Task: estimate the Stillinger-Weber (force field) result for Cd₄HgSSe₄ (space group R3m) (remark: without LO-TO splitting).
Answer: highest-frequency Γ mode without LO–TO splitting 358 cm^-1

Task: estimate the DD-PBE0 result for CsGeSbBr₆ (space group P312).
Answer: computed energy band gap 4.2 eV

Task: estimate the MACE-MPA-0 (machine-learned potential) result for Ti6ZnSn (space group P4/mmm) (-1% uniaxial strain along [001]).
Answer: average volume per atom 17 Å³ per atom

Q: What does DFT (r2SCAN) give for plutonium monosulfide (space group P6₃/mmc) (started as wurtzite)?
A: The magnetic moment per atom is 3.0 μB per atom.

Q: What does optB86b-vdW give for TiMgInCl₆ (space group P312) (remark: doubtful: it includes the strain energy of another functional's geometry)?
A: The formation enthalpy is -1.7 eV per atom.

Task: estimate the mBEEF result for CuCa (space group Pm3̄m).
Answer: average volume per atom 23 Å³ per atom

Q: What does TM give for CdTl₂SiS₄ (space group I4̄2m) (on the lattice of Tl2CdGeS4)?
A: The computed lowest direct bandgap is 1.176 eV.

Q: What does DFT (PBEsol) give for Ba4NiAu (space group C2/m)?
A: The minimum optical phonon frequency ω_min at the Γ point (imaginary modes negative) is 35.12 cm^-1.

Q: What does rMS-RPBEl give for rhombohedral MoLu₆O₁₂?
A: The harmonic mean of the directional hole effective masses is 2.077 m_e.

Task: estimate the r2SCAN+rVV10 result for Al₅Ni₂Hf (space group I4/mmm) (-1.5% biaxial strain in the (001) plane).
Answer: average volume per atom 14 Å³ per atom

Task: estimate the hybrid DFT (HSE06) result for NbAlHfN₃ (space group P3̄m1) (P-3m1 order with 33% unlike pairs).
Answer: computed energy band gap 0.0 eV

Q: What does SCAN+rVV10 give for Mg6Co2Ag (space group P-3m1)?
A: The average volume per atom is 18 Å³ per atom.

Q: What does hybrid DFT (HSE06) give for MnCu₂SiSe₄ (space group I4̄2m)?
A: The magnetic moment per atom is 0.6 μB per atom.

Q: What does PET-OMat-S+D3(BJ) (machine-learned potential) give for K₂Sb₂TeSe₃ (space group P1)?
A: The compression modulus is 16 GPa.

Task: estimate the BEEF-vdW result for MgAgCaSr (space group Cm).
Answer: density of states N(E) averaged over approximately EF ± 0.4 eV 0.769 states/eV per atom

Task: estimate the DFT (r2SCAN) result for ZnSn₂BeTe₄ (space group C2/m) (remark: doubtful: it includes the strain energy of another functional's geometry).
Answer: formation enthalpy -0.1 eV per atom

Q: What does HSE03 give for Hf4GaO8 (space group F-43m) (-1% biaxial strain in the (001) plane)?
A: The density of states N(E) averaged over approximately EF ± 0.4 eV is 0.210 states/eV per atom, the total energy per atom referenced to zero strain is 1.218 meV per atom and the average in-plane stress (tensile positive) is -1.117 GPa.

Q: What does DFT (PBEsol) give for RbMgAs (space group P4/nmm)?
A: The computed lowest direct bandgap is 1.141 eV.

Task: estimate the DFT (r2SCAN) result for FeNb₃Y₂Ge₄ (space group C222).
Answer: magnetic moment per atom 0.3 μB per atom

Task: estimate the PET-OMat-S (machine-learned potential) result for CuNpPO (space group P4/nmm) (+0.8% uniaxial strain along [001]).
Answer: total energy per atom referenced to zero strain 0.312 meV per atom and uniaxial stress σ (positive in tension) 0.900 GPa

Task: estimate the hybrid DFT (HSE06) result for Cd₆Hg₂S₇Se (space group P3m1) (-1% biaxial strain in the (11-20) plane).
Answer: a-axis length 4.179 Å, unit cell dimension c 27.07 Å, theoretical density 5.536 g/cc, avg. NN distance rNN 2.553 Å, shortest center-to-vertex distance in the Cd coordination polyhedron 2.544 Å and longest Cd–X distance (X = first-shell neighbor) 2.612 Å

Task: estimate the DFT (PBEsol) result for Li₂ErLaSi₂ (space group P3̄m1) (on the lattice of LaErCu2Si2).
Answer: magnetic moment per atom 0.5 μB per atom

Q: What does DFT (r2SCAN) give for AlGa₄As₅ (space group I4̄) (+0.5% biaxial strain in the (001) plane)?
A: The electron effective mass is 0.07 m_e.

Q: What does hybrid DFT (HSE06) give for InAu₂Ti₃ (space group P4/mmm) (at 4 GPa)?
A: The density of states N(E) averaged over approximately EF ± 0.2 eV is 0.486 states/eV per atom and the degree of spin polarisation around EF is 8.88 %.